Calculated properties

compound & symmetry & system & functional & remark & result \\
\hline
Mo$_{3}$Pt$_{2}$N & P4$_{1}$32 & r2SCAN-relaxed structure & HSE06 + Boltzmann transport with a constant mean free path & not checked against measurements & three-axis average of the transverse orbital MR at a field-mean free path product of 100 T nm 3.2 %; three-axis average of the transverse orbital MR at a field-mean free path product of 1000 T nm 120 %; orbital LMR at B × MFP = 100 T nm (mean of three axes) 1.0 %; orbital LMR at B × MFP = 1000 T nm (mean of three axes) 14 % \\
the gas-phase ion-pair formation e⁻ + SiH2(OiPr) → SiH2⁻ + OiPr⁺ (rearranged) + e⁻ & - & - & PBE0-D3(BJ)//ωB97X-D3(BJ) & not checked against measurements & thermochemical reaction threshold ΔE(0 K) 8.22 eV \\
amorphous In-Ga-Zn oxide (In:Ga:Zn = 10:1:1) & - & 11 O atoms (those within 4 Å of the defect) at an O vacancy holding one H (charge +1; as H on metal; the missing O was bonded to 4 In; nearest metals In at 2.1 Å, In at 2.2 Å, In at 2.3 Å, In at 2.6 Å and In at 3.5 Å) & r²SCAN & not checked against measurements; a learned potential made the glass; without the cell's charged background, about 0.2 eV higher per unit of positive charge & mean initial-state chemical shift in O 1s binding energy with respect to the same sites in the defect-free host -0.03 eV \\
reaction Ti(N(CH3)2)4(g) + 2 SiH4(g) → TiSi2(s) + 4 CH3NCH2(g) + 6 H2(g) & - & - & rev-vdW-DF2 & this method missed its lab check, putting depositions too far uphill & electronic energy of reaction 4.54 eV; free energy of reaction, ΔG$_{r}$, at 200 °C and a partial pressure of 1 bar for each gas -0.55 eV; free energy of reaction, ΔG$_{r}$, at 300 °C and a partial pressure of 1 bar for each gas -1.44 eV; free energy of reaction, ΔG$_{r}$, at 400 °C and a partial pressure of 1 bar for each gas -2.35 eV \\
reaction Ir(EtCp)* + O* → Ir(cyclo[C(CHCH3)CHCHCHCH])* + OH* on Ir(111) & - & - & rev-vdW-DF2 & - & transition-state C–H bond length for the bond being broken 1.58 Å; H-O bond length in the transition state (forming bond) 1.09 Å; magnitude of the imaginary vibrational wavenumber at the saddle point, slab kept rigid 476 cm^-1; net atomic Bader charges summed over the adsorbate in the transition state -0.30 e; ΔE$_{ZPE}$‡ for the forward reaction -0.16 eV \\
Y-doped antipolar orthorhombic Pbca Hf$_{0.5}$Zr$_{0.5}$O$_{2}$ with 6.25% Y on the cation sites and 1.56% charge-compensating O vacancies on the O sites & - & film constrained in plane to the (001) net of the polar phase, biaxially strained by +1%, own lowest-energy orientation, alloy modeled by one Hf$_{15}$Zr$_{15}$Y$_{2}$O$_{63}$ SQS & r²SCAN+rVV10 & - & average Bader charge per Y atom 2.24 e; average Bader charge per Hf atom 2.73 e; average Bader charge per Zr atom 2.69 e; average Bader charge per O atom -1.36 e \\
amorphous InGaZnO4 (cooled at 3 K/ps) & - & O atom (bonded to 2 In and 2 Zn; 2.88 Å from the defect) at interstitial H (charge -1; as H on metal; nearest metals In at 1.9 Å, Zn at 1.9 Å, Zn at 2.5 Å, In at 3.2 Å and In at 3.3 Å) & LAK on r²SCAN geometries & such values missed their lab check; a learned potential made the glass; usually not the lowest form at this charge; includes a lasting rearrangement of the glass & oxygen-17 quadrupolar coupling C_Q 3.32 MHz \\
WC & P$\bar{6}$m2 & isolated [10$\bar{1}$0] nanowire with a diameter of 0.97 nm, made, 36-atom W$_{18}$C$_{18}$ repeat unit, axial transport at 300 K & PBEsol on rescaled r²SCAN geometries & not checked against measurements; a slightly lower magnetic state may exist & ballistic conductance 3.42 G₀; ballistic conductance per unit cross-sectional area 0.358 ×10¹⁵ S/m²; ballistic conductance per area normalized to the bulk value 1.18; conductivity ratio σ/σ$_{bulk}$ assuming equal, constant relaxation times 0.397 \\